Computed values

When NaYSe2 (R-3m) is calculated with r2SCAN meta-GGA, the net magnetic moment is 0.00 μB per atom.